formula & symmetry & case & theory & result \\
\hline
FeNaO2 & R-3m & +1.6% strain applied along the [0001] axis & DFT-PBEsol & net moment 0.25 μB/atom \\
O2Si & P6222 & - & BLYP & energy relative to the C2221 structure 15.83 meV/atom \\